When Mg₂BiO₄ [No. 12] is calculated with r²SCAN, the interband part of Im ε(ω) at a photon energy of 0.5 eV is 0.00, the interband part of Im ε(ω) at a photon energy of 0.75 eV is 0.00, the interband part of Im ε(ω) at a photon energy of 1 eV is 0.00, the interband part of Im ε(ω) at a photon energy of 1.25 eV is 0.00, the interband part of Im ε(ω) at a photon energy of 1.5 eV is 0.00 and the interband part of Im ε(ω) at a photon energy of 2 eV is 0.00.
When Ga₅Nb₂ [No. 127] is calculated with r²SCAN, the interband part of Im ε(ω) at a photon energy of 0.5 eV is 38, the interband part of Im ε(ω) at a photon energy of 0.75 eV is 44, the interband part of Im ε(ω) at a photon energy of 1 eV is 41, the interband part of Im ε(ω) at a photon energy of 1.25 eV is 37, the interband part of Im ε(ω) at a photon energy of 1.5 eV is 29 and the interband part of Im ε(ω) at a photon energy of 2 eV is 24.
We ran r²SCAN on AgAuP4 [Cmmm] and found that its interband part of Im ε(ω) at a photon energy of 0.5 eV is 2.0, its interband part of Im ε(ω) at a photon energy of 0.75 eV is 12, its interband part of Im ε(ω) at a photon energy of 1 eV is 29, its interband part of Im ε(ω) at a photon energy of 1.25 eV is 25, its interband part of Im ε(ω) at a photon energy of 1.5 eV is 13 and its interband part of Im ε(ω) at a photon energy of 2 eV is 10.
When AlInSc₂C [No. 123] is calculated with r²SCAN, the interband part of Im ε(ω) at a photon energy of 0.5 eV is 27, the interband part of Im ε(ω) at a photon energy of 0.75 eV is 30, the interband part of Im ε(ω) at a photon energy of 1 eV is 41, the interband part of Im ε(ω) at a photon energy of 1.25 eV is 32, the interband part of Im ε(ω) at a photon energy of 1.5 eV is 23 and the interband part of Im ε(ω) at a photon energy of 2 eV is 21.
We ran r²SCAN on PbU [No. 141] and found that its interband part of Im ε(ω) at a photon energy of 3 eV is 17 and its interband part of Im ε(ω) at a photon energy of 5 eV is 9.9.
When NbScSb [No. 62] is calculated with r²SCAN, the interband part of Im ε(ω) at a photon energy of 3 eV is 15 and the interband part of Im ε(ω) at a photon energy of 5 eV is 9.0.
We ran r²SCAN on CuIrRhHf [No. 47] and found that its interband part of Im ε(ω) at a photon energy of 3 eV is 25 and its interband part of Im ε(ω) at a photon energy of 5 eV is 12.
We ran r2SCAN+rVV10 on GaY₆Te₃S₂ [No. 12] and found that its interband part of Im ε(ω) at a photon energy of 3 eV is 6.3 and its interband part of Im ε(ω) at a photon energy of 5 eV is 7.7.
We ran r²SCAN on Li2BaCu2P2 [R-3m] and found that its interband part of Im ε(ω) at a photon energy of 0.5 eV is 1.9, its interband part of Im ε(ω) at a photon energy of 0.75 eV is 0.14, its interband part of Im ε(ω) at a photon energy of 1 eV is 0.13, its interband part of Im ε(ω) at a photon energy of 1.25 eV is 2.7, its interband part of Im ε(ω) at a photon energy of 1.5 eV is 6.6 and its interband part of Im ε(ω) at a photon energy of 2 eV is 7.4.
When BiHg₃Li₄ [No. 139] is calculated with r²SCAN, the interband part of Im ε(ω) at a photon energy of 0.5 eV is 26, the interband part of Im ε(ω) at a photon energy of 0.75 eV is 30, the interband part of Im ε(ω) at a photon energy of 1 eV is 28, the interband part of Im ε(ω) at a photon energy of 1.25 eV is 44, the interband part of Im ε(ω) at a photon energy of 1.5 eV is 68 and the interband part of Im ε(ω) at a photon energy of 2 eV is 23.
We ran r²SCAN on Al₃CoNb₂ [No. 194] and found that its interband part of Im ε(ω) at a photon energy of 0.5 eV is 64, its interband part of Im ε(ω) at a photon energy of 0.75 eV is 49, its interband part of Im ε(ω) at a photon energy of 1 eV is 44, its interband part of Im ε(ω) at a photon energy of 1.25 eV is 34, its interband part of Im ε(ω) at a photon energy of 1.5 eV is 28 and its interband part of Im ε(ω) at a photon energy of 2 eV is 23.
When Ga₅CoLu [No. 123] is calculated with r²SCAN, the interband part of Im ε(ω) at a photon energy of 3 eV is 23 and the interband part of Im ε(ω) at a photon energy of 5 eV is 8.2.
We ran r²SCAN on Sn₄ZnAu₃Ca₂ [No. 115] and found that its interband part of Im ε(ω) at a photon energy of 0.5 eV is 63, its interband part of Im ε(ω) at a photon energy of 0.75 eV is 33, its interband part of Im ε(ω) at a photon energy of 1 eV is 20, its interband part of Im ε(ω) at a photon energy of 1.25 eV is 17, its interband part of Im ε(ω) at a photon energy of 1.5 eV is 20 and its interband part of Im ε(ω) at a photon energy of 2 eV is 20.
When ordered SrMg₀.₅Zn₀.₅Cu [No. 72] is calculated with r²SCAN, the interband part of Im ε(ω) at a photon energy of 0.5 eV is 74, the interband part of Im ε(ω) at a photon energy of 0.75 eV is 33, the interband part of Im ε(ω) at a photon energy of 1 eV is 28, the interband part of Im ε(ω) at a photon energy of 1.25 eV is 22, the interband part of Im ε(ω) at a photon energy of 1.5 eV is 20 and the interband part of Im ε(ω) at a photon energy of 2 eV is 14.
We ran r²SCAN on BeTh₂SiC [No. 11] and found that its interband part of Im ε(ω) at a photon energy of 0.5 eV is 42, its interband part of Im ε(ω) at a photon energy of 0.75 eV is 43, its interband part of Im ε(ω) at a photon energy of 1 eV is 32, its interband part of Im ε(ω) at a photon energy of 1.25 eV is 23, its interband part of Im ε(ω) at a photon energy of 1.5 eV is 19 and its interband part of Im ε(ω) at a photon energy of 2 eV is 16.
When AlIr₆Sc₅ [No. 71] is calculated with r²SCAN, the interband part of Im ε(ω) at a photon energy of 3 eV is 7.8 and the interband part of Im ε(ω) at a photon energy of 5 eV is 18.
When SnPt₄Ba₂As₃ [No. 115] is calculated with r²SCAN, the interband part of Im ε(ω) at a photon energy of 0.5 eV is 81, the interband part of Im ε(ω) at a photon energy of 0.75 eV is 29, the interband part of Im ε(ω) at a photon energy of 1 eV is 21, the interband part of Im ε(ω) at a photon energy of 1.25 eV is 18, the interband part of Im ε(ω) at a photon energy of 1.5 eV is 18 and the interband part of Im ε(ω) at a photon energy of 2 eV is 12.
When Zn₂₃Er₆Ge [No. 225] is calculated with r²SCAN, the interband part of Im ε(ω) at a photon energy of 3 eV is 18 and the interband part of Im ε(ω) at a photon energy of 5 eV is 6.2.
We ran r²SCAN on Ti2Pd9Pt [P4/mmm] and found that its interband part of Im ε(ω) at a photon energy of 0.5 eV is 52, its interband part of Im ε(ω) at a photon energy of 0.75 eV is 37, its interband part of Im ε(ω) at a photon energy of 1 eV is 48, its interband part of Im ε(ω) at a photon energy of 1.25 eV is 58, its interband part of Im ε(ω) at a photon energy of 1.5 eV is 53 and its interband part of Im ε(ω) at a photon energy of 2 eV is 36.
We ran r²SCAN on Sc2PdZn6 [C2/m] and found that its interband part of Im ε(ω) at a photon energy of 3 eV is 13 and its interband part of Im ε(ω) at a photon energy of 5 eV is 7.8.
When PtLi₂Si₃ [No. 194] is calculated with r²SCAN, the interband part of Im ε(ω) at a photon energy of 3 eV is 21 and the interband part of Im ε(ω) at a photon energy of 5 eV is 9.3.
We ran r²SCAN on PbCuHo [No. 186] and found that its interband part of Im ε(ω) at a photon energy of 3 eV is 13 and its interband part of Im ε(ω) at a photon energy of 5 eV is 9.6.
When Ga₃PdZr₃ [No. 12] is calculated with r²SCAN, the interband part of Im ε(ω) at a photon energy of 3 eV is 12 and the interband part of Im ε(ω) at a photon energy of 5 eV is 9.1.
When Sn₄AgSr [No. 11] is calculated with r²SCAN, the interband part of Im ε(ω) at a photon energy of 0.5 eV is 138, the interband part of Im ε(ω) at a photon energy of 0.75 eV is 84, the interband part of Im ε(ω) at a photon energy of 1 eV is 59, the interband part of Im ε(ω) at a photon energy of 1.25 eV is 46, the interband part of Im ε(ω) at a photon energy of 1.5 eV is 35 and the interband part of Im ε(ω) at a photon energy of 2 eV is 20.